rhombohedral Sb (R-3m), -1% uniaxial strain along [11-20]; DFT-PBEsol; energy relative to the unstrained cell: 0.644 meV/atom; uniaxial stress, positive in tension: -0.582 GPa
ordered In<sub>0.4</sub>Al<sub>0.6</sub>Sb (R3m, No. 160); PW91; formation energy: -0.16 eV/atom
Ba4BiSb (I4mm); MACE-MPA-0 (machine-learned potential); volume: 44.6 Å³/atom
ordered In<sub>0.75</sub>Ga<sub>0.25</sub>P<sub>0.25</sub>As<sub>0.75</sub> (R3m, No. 160), uniaxially strained by -1.5% along [11-20]; DFT-PBEsol; volume: 26.0 Å³/atom
CuNi3 (Pm-3m); DFT-PBEsol; density: 9.394 g/cm³; mean distance to the nearest neighbour: 2.465 Å; lattice constant a: 3.486 Å; mean distance from the Cu site to its 12 nearest neighbours: 2.465 Å
CrMnP<sub>2</sub>S<sub>6</sub> (C2, No. 5), +1% (001) biaxial strain; vdW-DF; theoretical band gap: 0.00 eV
PtNiGeSi (Pmn21); DFT-r2SCAN (remark: doubtful: it includes the strain energy of another functional's geometry); formation energy: -0.47 eV/atom
MgMo4Al (C2/m), +2.4% biaxial strain in the (001) plane, other dimensions held; PBE+SOC; density of states within about 0.2 eV of the Fermi level: 0.759 states/eV per atom
Ni<sub>3</sub>Cu<sub>3</sub>Sn<sub>2</sub> (Pm, No. 6), external pressure of 2.5 GPa; DFT-PBEsol; volume: 12.8 Å³/atom
CuSb<sub>2</sub>GaSe<sub>5</sub> (P3m1, No. 156); rVV10; density of states within about 0.2 eV of the Fermi level: 0.228 states/eV per atom
MoSiO4 (Cmmm); DFT (LDA); density of states within about 0.4 eV of the Fermi level: 0.351 states/eV per atom; largest spin moment on one atom: 0.254 μB
Cu<sub>3</sub>In<sub>2</sub>AlO<sub>6</sub> (C2/m, No. 12); DFT-HSE06; theoretical smallest direct gap: 2.864 eV
HfSiC<sub>2</sub> (P3m1, No. 156), uniaxially strained by +2% along [0001]; DFT-PBEsol; mean transverse strain: -0.650 %
magnesium hafnate (Pm-3m, No. 221); AM05; theoretical band gap: 0.88 eV
ordered HgS<sub>0.25</sub>Se<sub>0.25</sub>Te<sub>0.5</sub> (Pm, No. 6); SevenNet-0 (machine-learned potential); formation energy: -0.16 eV/atom
iron(II) iodide, freestanding sheet, biaxially strained in plane by +2.4%; RPBE; magnetic moment: 1.33 μB/atom